First-principles data

r2SCAN+rVV10 predicts that NF3 (P6_3mc) has a bulk modulus B0 of 9 GPa.
r2SCAN+rVV10 predicts that Sr4SiBi4 (P-43n) has a crystallographic density Dx of 6.22 g cm⁻³, an energy relative to competing phases of 52 meV atom⁻¹ and a cohesive energy of the solid of 3.39 eV atom⁻¹.
r2SCAN with independent particles and HSE06's gap gives Tl12GeO4(TeO3)4 (I-43m) a spread of the absorption onset energy E_onset between polarisations of 0.00 eV, a high-frequency dielectric constant ε∞ in the independent-particle approximation of 4.88, a theoretical maximum solar cell efficiency for a film 500 nm thick of 8.5 % and a linear absorption coefficient at a wavelength of 589 nm of 0.00 per μm.
an optimally tuned hybrid (PBE-based) gives AlSi4C4N (Pmc21) an offset of the lowest direct gap above the band gap, calculated with the optimally tuned hybrid of 0.52 eV, an optimally tuned short-range exact-exchange fraction of 28.6 % and a spread Ω of the Wannier function used in the optimal tuning of 1.88 Å².
DFT (r2SCAN) predicts that In2Ga3O6N (P3m1) has a cell volume per atom of 11.5 Å³/atom.
DFT (r2SCAN) predicts that the (310) surface of rutile-type IrO2 has a work function φ of 5.81 eV.
phonons at Γ and the response to a field (r2SCAN+rVV10) gives BaHfTe3 (Pnma) (temperature: 600, bands: hse06, carriers: electrons, doping: 19) an AMSET input static dielectric constant ε0 of 55.7 and a polar phonon effective energy ħω_eff of 16 meV.
DFT (r2SCAN) predicts that the (131) surface of Pt5Ga3 (Cmmm) has a surface energy of 1.39 J/m².